With r2SCAN, we obtain for Y2SeO6 (space group I-42m, no. 121) ((110)-plane biaxial strain: -2%) a strain normal to the (110) plane of 1.555 %.
With r2SCAN, we obtain for Pd2CuIn (space group P4/mmm, no. 123) ((110)-plane biaxial strain: -1%) a strain normal to the (110) plane of 1.026 %.
Calculations on antiferrodistortive SrTiO3 ((110)-plane biaxial strain: +0.75%) with HSE06 yield a strain normal to the (110) plane of -0.465 %.
Calculations on Ti5Co4Al (space group P4/mmm, no. 123) ((110)-plane biaxial strain: -3%) with PBEsol yield a strain normal to the (110) plane of 3.261 %.
With PBEsol, we obtain for Mn2Ga5 (space group P4/mbm, no. 127) ((110)-plane biaxial strain: +3.6%) a strain normal to the (110) plane of -1.684 %.
Calculations on Fe2Ni3Cu (space group P4/mmm, no. 123) ((110)-plane biaxial strain: +1.5%) with PBEsol yield a strain normal to the (110) plane of -2.003 %.
With HSE06, we obtain for Zr2Pt2GaBi (space group I-42d, no. 122) ((110)-plane biaxial strain: +1%) a strain normal to the (110) plane of -0.823 %.
With r2SCAN, we obtain for La2Ir3CuGa4 (space group P-4m2, no. 115) ((110)-plane biaxial strain: +1%) a strain normal to the (110) plane of -1.632 %.
Calculations on RhIn3 (space group P4_2/mnm, no. 136) ((110)-plane biaxial strain: +2.25%) with r2SCAN yield a strain normal to the (110) plane of -1.591 %.
Calculations on alpha-TiAu ((110)-plane biaxial strain: +3%) with r2SCAN yield a strain normal to the (110) plane of -2.023 %.
Calculations on D022 NbPd3 (space group I4/mmm) (-3% biaxial strain in the (110) plane) with r2SCAN yield a strain normal to the (110) plane of 2.936 %.
With r2SCAN, we obtain for Co2PdFe4 (space group I4mm) (+0.8% biaxial strain in the (110) plane) a strain normal to the (110) plane of -0.722 %.